Computed values

| Formula | Space group | System | Theory | Remark | Result |
|---|---|---|---|---|---|
| cubic Ca₂ZrSnO₆ | Fm-3m | - | GGA-PBEsol | - | lowest optical phonon at the zone centre (negative if imaginary) -230.4 cm⁻¹ |
| tetragonal La₂Fe₃AuSi₄ | P-4m2 | - | SevenNet-0 (machine-learned potential) | not the ground state | lowest optical phonon at the zone centre (negative if imaginary) 51.37 cm⁻¹ |
| orthorhombic TaWSi₄ | Cmmm | -2.25% strain along [001], no Poisson relaxation | GGA-PBEsol | - | lowest optical phonon at the zone centre (negative if imaginary) 145.1 cm⁻¹ |
| tetragonal KMgSb | P4/nmm | (001)-plane biaxial strain: -3% | LDA | - | lowest optical phonon at the zone centre (negative if imaginary) 77.20 cm⁻¹; mean electronic relative permittivity 7.798; long-wavelength refractive index (mean over directions) 2.792 |
| trigonal Li₃LaBi₂ | P-3m1 | (0001)-plane biaxial strain: +2% | PET-OMat-S (machine-learned potential) | - | lowest optical phonon at the zone centre (negative if imaginary) 58.12 cm⁻¹ |
| rhombohedral InAlO₃ | R32 | - | GGA-PBE | - | lowest optical phonon at the zone centre (negative if imaginary) 142.9 cm⁻¹; mean electronic relative permittivity 4.165; long-wavelength refractive index (mean over directions) 2.041; birefringence (extraordinary less ordinary index) -0.076 |
| rhombohedral Sb | R-3m | (0001)-plane biaxial strain: -1% | PBE+D3 | - | lowest optical phonon at the zone centre (negative if imaginary) 108.1 cm⁻¹ |
| CaSrSn2O6 | P4/mmm | - | GGA-PBEsol | - | lowest optical phonon at the zone centre (negative if imaginary) -127.2 cm⁻¹; mean electronic relative permittivity 4.230; long-wavelength refractive index (mean over directions) 2.057; birefringence (extraordinary less ordinary index) 0.000 |
| MgZn2O3 | P3m1 | - | rigid-ion Morse (force field) | - | lowest optical phonon at the zone centre (negative if imaginary) 81.38 cm⁻¹ |
| tetragonal ordered Mg₀.₂₅Zn₀.₇₅O | P-4m2 | +4.5% strain along [110], no Poisson relaxation | rigid-ion Morse (force field) | - | lowest optical phonon at the zone centre (negative if imaginary) 115.0 cm⁻¹ |
| CdZnTe2 | P-4m2 | -2.4% biaxial strain in the (110) plane | bond-order (force field) | - | lowest optical phonon at the zone centre (negative if imaginary) 88.64 cm⁻¹ |
| orthorhombic ordered W₀.₇₅Mo₀.₂₅Se₁.₅Te₀.₅ | Pmm2 | - | PBE+D3(BJ) | - | lowest optical phonon at the zone centre (negative if imaginary) 27.22 cm⁻¹ |
| tetragonal BaIrAgIn₂ | I4mm | - | PET-MAD-S 1.6 (machine-learned potential) | - | lowest optical phonon at the zone centre (negative if imaginary) 65.39 cm⁻¹ |
| antifluorite Na₂S | - | (001)-plane biaxial strain: +1.6% | GGA-PBE | - | lowest optical phonon at the zone centre (negative if imaginary) 175.0 cm⁻¹ |
| trigonal Al₃NPAs | P3m1 | - | PET-MAD-S 1.6 (machine-learned potential) | - | lowest optical phonon at the zone centre (negative if imaginary) 85.36 cm⁻¹ |
| tetragonal Fe₂Co₃Pt₃ | P-4m2 | - | EAM (force field) | - | lowest optical phonon at the zone centre (negative if imaginary) 88.23 cm⁻¹ |
| orthorhombic Ga₂AlAs₃ | Imm2 | - | GFN1-xTB (tight binding) | - | lowest optical phonon at the zone centre (negative if imaginary) 60.43 cm⁻¹ |
| TiSnO4 | Cmmm | - | GGA-PBE | doubtful | lowest optical phonon at the zone centre (negative if imaginary) -127.1 cm⁻¹ |
| tetragonal ordered Sc₀.₅Al₀.₅N | P4/mmm | (110)-plane biaxial strain: -2% | GGA-PBE | - | lowest optical phonon at the zone centre (negative if imaginary) -50.77 cm⁻¹ |
| cubic Pt₃Au | Pm-3m | - | PET-OMat-S (machine-learned potential) | - | lowest optical phonon at the zone centre (negative if imaginary) 104.1 cm⁻¹ |
| cubic Si | Ia-3 | (001)-plane biaxial strain: +2% | LDA | - | lowest optical phonon at the zone centre (negative if imaginary) 152.5 cm⁻¹ |
| monoclinic Li₂InBiS₄ | C2/m | - | PET-MAD-S 1.6+D3(BJ) (machine-learned potential) | - | lowest optical phonon at the zone centre (negative if imaginary) 69.31 cm⁻¹ |
| tetragonal Ca₃Zr₃In₂C₂ | P-4m2 | - | MACE-MPA-0 (machine-learned potential) | - | lowest optical phonon at the zone centre (negative if imaginary) -184.0 cm⁻¹ |
| hexagonal SnSe | P6₃/mmc | - | GGA-PBE | - | lowest optical phonon at the zone centre (negative if imaginary) -68.08 cm⁻¹ |